| crystal | case | functional | remark | result |
|---|---|---|---|---|
| bare rutile TiO2(110) | ordered monolayer of the sulfonic acid C8H18O3S (R-SO3H → RSO3* + H*, R = octyl, H* on a surface anion), packing density 2.61 molecules/nm², 1 per supercell | r²SCAN+rVV10 on rev-vdW-DF2 geometries | this kind of calculation missed its lab check; sensitive to the slab's thickness; such changes were mostly too negative | coating-induced work function change Δφ from the vacuum level shift under flat-band conditions -1.09 eV |
| clean Cu(110) single-crystal surface | ordered monolayer of the phosphonic acid C6H7O3P (R-PO(OH)2 → RPO3H* + ½ H2, R = phenyl), packing density 4.46 molecules/nm², 2 per supercell | BEEF-vdW on rev-vdW-DF2 geometries | this kind of calculation missed its lab check; such changes were mostly too negative; a thicker slab binds a little more weakly; a proton has passed between the heads, so the equation gives their average form | work function change upon coating -1.15 eV |
| bare rutile GeO2(110) | ordered monolayer of the thiol C4H10S (R-SH → RS* + H*, R = butyl, H* on a surface anion), packing density 4.2 molecules/nm², 3 per supercell | rev-vdW-DF2 | this kind of calculation missed its lab check; sensitive to the slab's thickness; such changes were mostly too negative; not every molecule is bonded to the surface; protons moved, so the layer isn't quite the equation's product | coating-induced work function change Δφ from the vacuum level shift under flat-band conditions -1.63 eV |
| hydroxylated rutile SnO2(110), with 4.7 terminal OH and 4.7 bridging OH per nm² | ordered monolayer of the silanetriol C10H7F17O3Si (O-H* + R-Si(OH)3 → O-Si(OH)2R* + H2O, R = 1H,1H,2H,2H-perfluorodecyl), packing density 3.11 molecules/nm², 2 per supercell | BEEF-vdW on rev-vdW-DF2 geometries | this kind of calculation missed its lab check; sensitive to the slab's thickness; such changes were mostly too negative; the silanes aren't cross-linked | coating-induced work function change Δφ from the vacuum level shift under flat-band conditions 1.06 eV |
| uncoated GaN(10-10) substrate | ordered monolayer of the carboxylic acid C7H6O2 (R-COOH → RCOO* + H*, R = phenyl, H* on a surface anion), packing density 2.43 molecules/nm², 2 per supercell | optB88-vdW on rev-vdW-DF2 geometries | this kind of calculation missed its lab check; such changes were mostly too negative | coating-induced work function change Δφ from the vacuum level shift under flat-band conditions -1.33 eV |
| bare Pt(111) | ordered monolayer of the phosphonic acid C11H23O3P (R-PO(OH)2 → RPO3H* + ½ H2, R = undec-10-enyl), 4.28 molecules per nm², 2 per cell | optB88-vdW on rev-vdW-DF2 geometries | this kind of calculation missed its lab check; such changes were mostly too negative; noisy by about 0.05 eV | work function change upon coating -1.85 eV |
| bare θ-TaN(0001), ending in Ta | ordered monolayer of the carboxylic acid C9H18O2 (R-COOH → RCOO* + ½ H2, R = octyl), 3.84 molecules per nm², 2 per cell | r²SCAN+rVV10 on rev-vdW-DF2 geometries | this kind of calculation missed its lab check; such changes were mostly too negative; a carboxylate has bent over, and binds through its carbon too | work function change upon coating -2.57 eV |
| uncoated RuO2(110) substrate | ordered monolayer of C6H6O (R-OH → RO* + H*, R = phenyl, H* on a surface anion), packing density 5.1 molecules/nm², 2 per supercell | r²SCAN+rVV10 on rev-vdW-DF2 geometries | this kind of calculation missed its lab check; r2SCAN+rVV10's magnetism here may be an artefact; such changes were mostly too negative; without spin, though the layer may be magnetic | work function change upon coating -2.06 eV |
| clean Ta(110) single-crystal surface | ordered monolayer of the carboxylic acid C8H8O2 (R-COOH → RCOO* + ½ H2, R = benzyl), packing density 4.35 molecules/nm², 2 per supercell | BEEF-vdW on rev-vdW-DF2 geometries | this kind of calculation missed its lab check; such changes were mostly too negative; a carboxylate has bent over, and binds through its carbon too | work function change upon coating -1.30 eV |
| bare Al(111) | ordered monolayer of the thiol C11H22S (R-SH → RS* + ½ H2, R = undec-10-enyl), 3.63 molecules per nm², 1 per cell | rev-vdW-DF2 | this kind of calculation missed its lab check; such changes were mostly too negative; a thicker slab binds a little more weakly | work function change upon coating -0.58 eV |
| bare monoclinic HfO2(001) substrate | ordered monolayer of the phosphonic acid C6H6F9O3P (R-PO(OH)2 → RPO3H* + H*, R = 1H,1H,2H,2H-perfluorohexyl, H* on a surface anion), packing density 1.9 molecules/nm², 1 per supercell | r²SCAN+rVV10 on rev-vdW-DF2 geometries | this kind of calculation missed its lab check; such changes were mostly too negative; the surface may rebuild to a lower form; protons moved, so the layer isn't quite the equation's product; includes a rearrangement of the surface | coating-induced work function change Δφ from the vacuum level shift under flat-band conditions -1.02 eV |
| clean Rh(111) single-crystal surface | ordered monolayer of the carboxylic acid C7H6O2 (R-COOH → RCOO* + ½ H2, R = phenyl), packing density 4.02 molecules/nm², 2 per supercell | rev-vdW-DF2 | this kind of calculation missed its lab check; such changes were mostly too negative | work function change upon coating -1.67 eV |
| bare MgO(100) | ordered monolayer of the phosphonic acid C4H11O3P (R-PO(OH)2 → RPO3H* + H*, R = butyl, H* on a surface anion), 3.25 molecules per nm², 2 per cell | optB88-vdW on rev-vdW-DF2 geometries | this kind of calculation missed its lab check; such changes were mostly too negative | coating-induced work function change Δφ from the vacuum level shift under flat-band conditions 1.00 eV |
| clean Ag(111) single-crystal surface | ordered monolayer of the sulfonic acid C10H5F17O3S (R-SO3H → RSO3* + ½ H2, R = 1H,1H,2H,2H-perfluorodecyl), packing density 2.78 molecules/nm², 1 per supercell | r²SCAN+rVV10 on rev-vdW-DF2 geometries | this kind of calculation missed its lab check; such changes were mostly too negative | work function change upon coating 0.95 eV |
| clean Ru(0001) single-crystal surface | ordered monolayer of the alcohol C10H5F17O (R-OH → RO* + ½ H2, R = 1H,1H,2H,2H-perfluorodecyl), packing density 3.17 molecules/nm², 2 per supercell | rev-vdW-DF2 | this kind of calculation missed its lab check; such changes were mostly too negative | work function change upon coating 0.02 eV |
| clean Ni(111) single-crystal surface | ordered monolayer of the amine C8H19N (R-NH2 → RNH2*, R = octyl), packing density 3.85 molecules/nm², 1 per supercell | r²SCAN+rVV10 on rev-vdW-DF2 geometries | this kind of calculation missed its lab check; such changes were mostly too negative | work function change upon coating -2.65 eV |